Simulation summary

When pentaniobium trisilicide(101) surface (I4/mcm) (terminated by Nb over Si) is calculated with r²SCAN, the work function is 3.94 eV. When the (0001) surface of Pt3CuAg2 (P-3m1) (ending in Ag over Pt and Ag) is calculated with r²SCAN, the work function is 4.74 eV. When Nb3TiN4(221) surface (Pm-3m) (terminated by a half-occupied layer of Nb2N2 over TiNbN2) is calculated with r²SCAN, the work function is 3.96 eV. We ran r²SCAN on ordered W0.25Mo0.75(111) surface (Fm-3m) (terminated by Mo over Mo and W) and found that its work function is 4.06 eV. When Rh5MgSc4(101) surface (P4/mmm) (terminated by ScRh over ScRh and MgRh) is calculated with r²SCAN, the work function is 3.30 eV. We ran r²SCAN on the (0001) surface of Sc4IrCu2Al (R-3m) (ending in Cu over Sc) and found that its work function is 3.30 eV. When the (10-11) surface of PrNi5 (P6/mmm) (ending in half a plane of Ni over Ni and PrNi2) is calculated with r²SCAN, the work function is 4.02 eV. When AlPt2Sr(0001) surface (R-3m) (terminated by Al over Sr) is calculated with r²SCAN, the work function is 2.93 eV. When CoZrSi(101) surface (Pnma) (terminated by Zr2Si over Co) is calculated with r²SCAN, the work function is 3.44 eV. When IrRuSrAs2(101) surface (I-4m2) (terminated by As over Ir) is calculated with r²SCAN, the work function is 4.27 eV. When the (111) surface of rock-salt EuS (Fm-3m) (ending in half a plane of Eu over S) is calculated with r2SCAN+rVV10, the work function is 2.69 eV. Measurements on EuS (cubic, Fm-3m) find a work function of 3.3 eV. We ran r²SCAN on the (100) surface of NdCrOSe2 (C2/m) (ending in half a plane of Se over O) and found that its work function is 4.17 eV. When Al2GaIr2NiTi3(010) surface (Amm2) (terminated by a half-occupied layer of Al over Ir) is calculated with r²SCAN, the work function is 4.42 eV. When the (110) surface of Ti3Ga2Al (Cmmm) (ending in Al over Ti) is calculated with r²SCAN, the work function is 4.20 eV. When the (110) surface of MnCoAl2 (P4/mmm) (ending in 2 Al over MnCo) is calculated with r²SCAN, the work function is 3.57 eV. We ran r²SCAN on the (100) surface of Zr4PSe5 (C2/m) (ending in 2 Se over Zr) and found that its work function is 4.63 eV. We ran r²SCAN on the (103) surface of Ta3Pd2 (I4/mmm) (ending in Ta over Pd) and found that its work function is 4.03 eV. When the (10-11) surface of CaCu5-type YCu5 (P6/mmm) (ending in YCu2 over Cu) is calculated with r²SCAN, the work function is 3.34 eV. We ran r²SCAN on V3La5O7Se6(010) surface (Pmmn) (terminated by O over LaOSe) and found that its work function is 3.91 eV. We ran r²SCAN on Ni2TbB2C(101) surface (I4/mmm) (terminated by a half-occupied layer of Tb over Ni) and found that its work function is 2.57 eV. We ran r2SCAN+rVV10 on SnSr2BaO(001) surface (P4/mmm) (terminated by BaSn over Sr2O) and found that its work function is 2.99 eV. We ran r²SCAN on GaNbTiC(10-10) surface (P-6m2) (terminated by Ga (out of Nb2Ga) over 2 Ti (out of Ti2Ga) and 2 C) and found that its work function is 3.96 eV. When Al5V2Ge5(021) surface (Cmcm) (terminated by a half-occupied layer of Ge over Al) is calculated with r²SCAN, the work function is 4.62 eV. When TaAuTe5(021) surface (Cmcm) (terminated by Te over Te) is calculated with r2SCAN+rVV10, the work function is 4.59 eV.